First-principles data

Crystal, Symmetry, Case, Theory, Remark, Result, expt.
hexagonal Rh-Co compound RhCo, #187, -, rSCAN, -, density of states within about 0.2 eV of the Fermi level 0.792 states/eV per atom; mean Fermi velocity 4.572 10⁵ m/s; spin polarisation near the Fermi level -48.95 %; largest spin moment on one atom 2.083 μB, -
In3Ga2Al3P8, Cm, -0.75% biaxial strain in the (001) plane, r2SCAN, -, volume 22 Å³ per atom, -
SnZnTe2, Cm, -, PBE, -, density of states within about 0.2 eV of the Fermi level 0.224 states/eV per atom; mean Fermi velocity 6.921 10⁵ m/s; shear modulus (Hill average) 15.54 GPa; Young's modulus (Hill average) 40.51 GPa; Poisson's ratio (Hill average) 0.304; longitudinal speed of sound in a polycrystal 3.001 km/s, -
tetragonal ZrBa2Si2O8, #100, "(001) biaxial strain, ε = +1.5%", PBE, -, volume 16 Å³ per atom, -
rhombohedral magnesium metastannate, #155, -, HSE06+D3(BJ), -, calculated band gap 4.0 eV, "MgSnO3 (phase not stated): optical gap 3.38 eV (film, direct allowed, spray-deposited from 1:1 Mg:Sn solution, annealed at 500 C, Tauc plot)"
CaZnO2, P3m1, +1% biaxial strain in the (0001) plane, PBEsol, -, lattice constant a 3.258 Å; lattice constant c 15.21 Å; density 4.897 g/cm³; mean distance to the nearest neighbour 2.248 Å; shortest distance from O to its first shell of neighbours 2.205 Å; longest distance from O to its first shell of neighbours 2.350 Å, -
MgMnSe2, Cm, +1.5% biaxial strain in the (001) plane, PBE, -, longest distance from Se to its first shell of neighbours 2.620 Å; strain normal to the (001) plane -1.817 %, -
tetragonal LiH2N, #138, -, SCAN, doubtful: it includes the strain energy of another functional's geometry, energy relative to the I-4 structure 29.10 meV/atom, -
trigonal Ru-Ir-Co compound RuIrCo, #156, P = 6 GPa, PBEsol, -, net moment 0.0 μB per atom, -
hexagonal hafnium tungsten carbide (HfW3C2), #194, "(0001) plane strained biaxially by +2%, remaining dimensions unchanged", PET-OMAD-S (machine-learned potential), -, "energy relative to the unstrained cell 15.47 meV/atom; mean in-plane stress, positive in tension 9.045 GPa", -
cubic cesium silver gallium fluoride (Cs2AgGaF6), #225, -, PBE, -, calculated band gap 2.6 eV, -
rhombohedral indium gallium aluminum antimonide (InGa2AlSb4), #160, uniaxial strain ∥ [11-20]: -1%, LDA, -, volume 29 Å³ per atom, -
tetragonal thallium indium gallium selenide (Tl2InGaSe4), #121, -, r2SCAN, -, calculated smallest direct gap 1.037 eV, -
β-Ni4Mo, -, "(001) biaxial strain, ε = +1.5%", PBE, -, strain normal to the (001) plane -1.879 %, -
tetragonal barium strontium hafnium oxide (BaSrHf2O6), #123, "[110], [001] shear strain component = +3.6%", rev-vdW-DF2, -, hole mass (harmonic mean over directions) 1.185 m_e, -
Sn3Ge3Si4, Imm2, +0.75% uniaxial strain along [010], PBE, -, longest distance from Sn to its first shell of neighbours 2.802 Å; mean transverse strain -0.199 %, -